| crystal | case | functional | remark | mean initial-state chemical shift in O 1s binding energy with respect to the same sites in the defect-free host [eV] |
|---|---|---|---|---|
| Ga2O3 (amorphous) | 14 O atoms (those within 4 Å of the defect) at interstitial H (charge -1; as H on metal; nearest metals Ga at 1.5 Å, Ga at 2.9 Å, Ga at 2.9 Å, Ga at 3.0 Å and Ga at 3.3 Å) | r²SCAN | not checked against measurements; a learned potential made the glass; usually not the lowest form at this charge; without the cell's charged background, about 0.2 eV higher per unit of positive charge | -0.21 |
| amorphous oxide with a metal composition of In:Ga:Zn = 10:1:1 | 12 O atoms (those within 4 Å of the defect) at interstitial H (charge -1; as H on metal; nearest metals In at 1.8 Å, In at 2.7 Å, In at 2.7 Å, In at 3.1 Å and In at 3.1 Å) | r²SCAN | not checked against measurements; a learned potential made the glass; usually not the lowest form at this charge; without the cell's charged background, about 0.2 eV higher per unit of positive charge | -0.16 |
| amorphous oxide with a metal composition of In:Ga:Zn = 4:2:3 | 14 non-hydroxyl O atoms (those within 4 Å of the defect) at interstitial H (charge +1; as a hydroxyl; nearest metals Zn at 2.3 Å, Zn at 2.4 Å, In at 2.7 Å, In at 2.8 Å and Ga at 2.9 Å) | r²SCAN | not checked against measurements; a learned potential made the glass; the structure isn't a minimum in HSE06; includes a lasting rearrangement of the glass; without the cell's charged background, about 0.2 eV higher per unit of positive charge | 0.02 |
| amorphous ternary oxide containing indium and zinc in a mole ratio of 1 to 3 | 13 O atoms (those within 4 Å of the defect) at an O vacancy (charge 0; the missing O was bonded to 2 In and 2 Zn; nearest metals Zn at 1.5 Å, In at 1.9 Å, In at 2.4 Å, Zn at 2.6 Å and Zn at 3.0 Å) | r²SCAN | not checked against measurements; a learned potential made the glass; it may ionize in a larger cell; includes a lasting rearrangement of the glass | 0.00 |